crystal & space group & theory & result \\
\hline
As2 Mg1 & No. 98 & r²SCAN & hole effective mass in the ab plane 0.74 m₀; hole effective mass along [001] 0.22 m₀ \\
Br2 I1 Ti1 & No. 38 & r2SCAN+U+rVV10 & hole effective mass along a 1.3 m₀; hole effective mass along [001] 13 m₀; hole effective mass along the b axis 26 m₀ \\
Mn3O2F4 & Pmn21 & r2SCAN+U & hole effective mass along the b axis 3.1 m₀; hole effective mass along [001] 3.8 m₀; hole effective mass along a 3.8 m₀ \\
C$_9$H$_4$S$_4$ & No. 15 & r2SCAN+rVV10 & hole effective mass along the b axis 8.4 m₀; m$_h$* along [101] 25 m₀ \\
CsRb2KV2O7 & C2/m & r²SCAN & hole effective mass at 3 degrees from the crystallographic a direction 5.7 m₀; hole effective mass along the b axis 7.2 m₀; m$_h$* (3° from c*) 28 m₀ \\
Cl1 O4 Pb1 Re1 & No. 31 & r²SCAN & hole effective mass along the b axis 1.6 m₀; hole effective mass along a 4.8 m₀; hole effective mass along [001] 10 m₀ \\
Y6AmO12 & R-3 & r²SCAN & hole effective mass in the ab plane 18 m₀; hole effective mass along [001] 4.5 m₀ \\
Cu1 Ga5 S8 & No. 5 & r²SCAN & hole effective mass along a 0.69 m₀; hole effective mass along the b axis 2.6 m₀; hole effective mass along [001] 4.7 m₀ \\